With r²SCAN+rVV10, we obtain for Ta4Pd3Se16 (C2/m) an average Pd Bader charge of 0.19 e, an average Ta Bader charge of 1.86 e and an average Se Bader charge of -0.50 e. Calculations on Sc8RuSn2 (Immm, orthorhombic) with r2SCAN yield an average Sc Bader charge of 1.14 e, an average Ru Bader charge of -3.83 e and an average Sn Bader charge of -2.63 e. Calculations on Cd2AuPuO6 (C2/m, monoclinic) with r²SCAN+U yield an average Cd Bader charge of 1.33 e, an average Au Bader charge of 1.17 e, an average Pu Bader charge of 2.56 e and an average O Bader charge of -1.07 e. Calculations on PrZn11 (I41/amd, tetragonal) with r2SCAN yield an average Pr Bader charge of 1.45 e and an average Zn Bader charge of -0.13 e. Calculations on TiWB3 (Cmcm) with r2SCAN yield an average Ti Bader charge of 1.53 e, an average W Bader charge of 0.77 e and an average B Bader charge of -0.77 e. Calculations on Rh3PtZn4 (P4/mmm) with r2SCAN yield an average Rh Bader charge of -0.47 e, an average Pt Bader charge of -0.67 e and an average Zn Bader charge of 0.52 e. Calculations on HfRh4Zn2Sn (P4/mmm, tetragonal) with r2SCAN yield an average Hf Bader charge of 1.75 e, an average Rh Bader charge of -0.81 e, an average Zn Bader charge of 0.38 e and an average Sn Bader charge of 0.73 e. With r2SCAN, we obtain for Hf3SiO8 (P-43m, cubic) an average Hf Bader charge of 2.75 e, an average Si Bader charge of 3.31 e and an average O Bader charge of -1.45 e. With r2SCAN, we obtain for BaRhSn4 (Cmcm, orthorhombic) an average Ba Bader charge of 1.18 e, an average Rh Bader charge of -0.99 e and an average Sn Bader charge of -0.05 e. Calculations on Pb6O(BO3)3F (Pbcm) with r2SCAN yield an average Pb Bader charge of 1.38 e, an average B Bader charge of 2.40 e, an average O Bader charge of -1.47 e and an average F Bader charge of -0.81 e. With r2SCAN, we obtain for TbRu3B2 (P6/mmm, hexagonal) an average Tb Bader charge of 1.55 e, an average Ru Bader charge of -0.32 e and an average B Bader charge of -0.30 e. With r²SCAN+rVV10, we obtain for C5H6O4 (P-1, triclinic) an average C Bader charge of 0.66 e, an average H Bader charge of 0.27 e and an average O Bader charge of -1.23 e.